Computed values

r²SCAN run on amorphous 3:1:2 indium-gallium-zinc oxide, In atom (bonded to 5 O; 3.25 Å from the defect) at an O vacancy holding two H (charge +2; as one H on metal and a hydroxyl; the missing O was bonded to 1 In and 2 Zn; nearest metals Zn at 1.9 Å, Zn at 2.0 Å, In at 2.1 Å, In at 3.3 Å and Ga at 3.4 Å) (remark: not checked against measurements; a learned potential made the glass; without the cell's charged background, about 0.2 eV higher per unit of positive charge; with the core hole its sign may differ) finished: initial-state ΔBE(In 1s) vs. the In mean in the defect-free film = 0.46 eV, initial-state In 1s core-level binding energy shift relative to the same atom in the defect-free structure = 0.06 eV
r²SCAN run on a-InZnO (In:Zn = 5:1), In atom (bonded to 6 O; 3.97 Å from the defect) at interstitial H (charge +1; as a hydroxyl; nearest metals Zn at 2.5 Å, In at 2.6 Å, In at 2.6 Å, In at 3.0 Å and Zn at 3.2 Å) (remark: not checked against measurements; a learned potential made the glass; without the cell's charged background, about 0.2 eV higher per unit of positive charge; with the core hole its sign may differ) finished: initial-state ΔBE(In 1s) vs. the In mean in the defect-free film = -0.09 eV, initial-state In 1s core-level binding energy shift relative to the same atom in the defect-free structure = 0.01 eV
r²SCAN run on amorphous In-Ga oxide (In:Ga = 1:2), In atom (bonded to 4 O; to 5 O without the defect; 2.51 Å from the defect) at an O vacancy (charge +2; the missing O was bonded to 1 In and 2 Ga; nearest metals Ga at 2.4 Å, In at 2.5 Å, Ga at 2.5 Å, In at 3.1 Å and Ga at 3.6 Å) (remark: not checked against measurements; a learned potential made the glass; includes a lasting rearrangement of the glass; without the cell's charged background, about 0.2 eV higher per unit of positive charge; with the core hole its sign may differ) finished: initial-state ΔBE(In 1s) vs. the In mean in the defect-free film = 0.23 eV, initial-state In 1s core-level binding energy shift relative to the same atom in the defect-free structure = -0.01 eV
r²SCAN run on amorphous 2:3:1 indium-gallium-zinc oxide, In atom (bonded to 4 O; to 5 O without the defect; 3.43 Å from the defect) at interstitial H (charge +1; as a hydroxyl; nearest metals Ga at 2.4 Å, In at 2.5 Å, Ga at 2.5 Å, Ga at 2.8 Å and Ga at 3.0 Å) (remark: not checked against measurements; a learned potential made the glass; includes a lasting rearrangement of the glass; without the cell's charged background, about 0.2 eV higher per unit of positive charge; with the core hole its sign may differ) finished: initial-state ΔBE(In 1s) vs. the In mean in the defect-free film = 0.51 eV, initial-state In 1s core-level binding energy shift relative to the same atom in the defect-free structure = 0.28 eV
r²SCAN run on amorphous InGaZnO4 generated with a cooling rate of 3 K/ps, In atom (with a share of the trapped electrons; neighbours O at 2.26, 2.32, 2.33 and 2.51 Å; nearest metal Zn at 2.93 Å; 1.63 Å from the defect) at an O vacancy (charge 0; the missing O was bonded to 1 In, 1 Ga and 1 Zn; nearest metals Zn at 1.5 Å, In at 1.6 Å, Ga at 2.6 Å, Ga at 3.3 Å and In at 3.7 Å) (remark: not checked against measurements; a learned potential made the glass; with the core hole its sign may differ) finished: initial-state ΔBE(In 1s) vs. the In mean in the defect-free film = 0.33 eV, initial-state In 1s core-level binding energy shift relative to the same atom in the defect-free structure = -0.01 eV
r²SCAN run on a-InGaO (In:Ga = 2:1), In atom (bonded to 6 O; 3.56 Å from the defect) at an O vacancy (charge 0; the missing O was bonded to 2 In and 1 Ga; nearest metals In at 1.6 Å, Ga at 1.7 Å, In at 2.6 Å, In at 3.3 Å and In at 3.6 Å) (remark: not checked against measurements; a learned potential made the glass; with the core hole its sign may differ) finished: initial-state ΔBE(In 1s) vs. the In mean in the defect-free film = -0.51 eV, initial-state In 1s core-level binding energy shift relative to the same atom in the defect-free structure = 0.03 eV
r²SCAN run on a-InZnO (In:Zn = 2:1), In atom (bonded to 5 O; 3.75 Å from the defect) at interstitial H (charge -1; as a hydroxyl; nearest metals In at 2.4 Å, In at 2.7 Å, In at 2.7 Å, In at 3.3 Å and In at 3.4 Å) (remark: not checked against measurements; a learned potential made the glass; it may ionize in a larger cell; metals trap two of the electrons, and in HSE06 such forms are almost never as stable as charge +1; without the cell's charged background, about 0.2 eV higher per unit of positive charge; with the core hole its sign may differ) finished: initial-state ΔBE(In 1s) vs. the In mean in the defect-free film = 0.09 eV, initial-state In 1s core-level binding energy shift relative to the same atom in the defect-free structure = 0.18 eV
r²SCAN run on a-InGaO (In:Ga = 3:1), In atom (with a share of the trapped electrons; neighbours O at 2.11, 2.21, 2.23 and 2.24 Å; nearest metal In at 2.81 Å; 2.28 Å from the defect) at an O vacancy holding one H (charge -1; as H on metal; the missing O was bonded to 4 In; nearest metals In at 2.0 Å, In at 2.3 Å, In at 2.3 Å, In at 2.3 Å and In at 3.6 Å) (remark: not checked against measurements; a learned potential made the glass; it may ionize in a larger cell; metals trap two of the electrons, and in HSE06 such forms are almost never as stable as charge +1; without the cell's charged background, about 0.2 eV higher per unit of positive charge; with the core hole its sign may differ) finished: initial-state ΔBE(In 1s) vs. the In mean in the defect-free film = 0.04 eV, initial-state In 1s core-level binding energy shift relative to the same atom in the defect-free structure = -0.08 eV
r²SCAN run on amorphous In2O3, In atom (bonded to 6 O; 3.66 Å from the defect) at an O vacancy with one H 3.3 Å away (charge -1; as H on metal; the missing O was bonded to 3 In; the metals nearest to the vacant site are In at 1.4 Å, In at 1.9 Å, In at 2.3 Å, In at 3.1 Å and In at 3.8 Å) (remark: not checked against measurements; a learned potential made the glass; metals trap two of the electrons, and in HSE06 such forms are almost never as stable as charge +1; without the cell's charged background, about 0.2 eV higher per unit of positive charge; with the core hole its sign may differ) finished: initial-state ΔBE(In 1s) vs. the In mean in the defect-free film = 0.04 eV, initial-state In 1s core-level binding energy shift relative to the same atom in the defect-free structure = 0.00 eV
r²SCAN run on amorphous 4:1:1 indium-gallium-zinc oxide, In atom (bonded to 6 O; to 5 O without the defect; 3.92 Å from the defect) at an O vacancy holding one H (charge -1; as H on metal; the missing O was bonded to 4 In; nearest metals In at 1.6 Å, In at 2.0 Å, In at 2.3 Å, In at 2.7 Å and In at 3.8 Å) (remark: not checked against measurements; a learned potential made the glass; it may ionize in a larger cell; metals trap two of the electrons, and in HSE06 such forms are almost never as stable as charge +1; without the cell's charged background, about 0.2 eV higher per unit of positive charge; with the core hole its sign may differ) finished: initial-state ΔBE(In 1s) vs. the In mean in the defect-free film = 0.01 eV, initial-state In 1s core-level binding energy shift relative to the same atom in the defect-free structure = -0.09 eV
r²SCAN run on amorphous 5:1:6 indium-gallium-zinc oxide, In atom (bonded to 6 O; 3.31 Å from the defect) at an O vacancy with one H 2.6 Å away (charge -1; as H on metal; the missing O was bonded to 2 In and 2 Zn; the metals nearest to the vacant site are In at 1.6 Å, In at 1.9 Å, Zn at 2.6 Å, Zn at 2.7 Å and Zn at 2.9 Å) (remark: not checked against measurements; a learned potential made the glass; it may ionize in a larger cell; metals trap two of the electrons, and in HSE06 such forms are almost never as stable as charge +1; without the cell's charged background, about 0.2 eV higher per unit of positive charge; with the core hole its sign may differ) finished: initial-state ΔBE(In 1s) vs. the In mean in the defect-free film = -0.14 eV, initial-state In 1s core-level binding energy shift relative to the same atom in the defect-free structure = 0.07 eV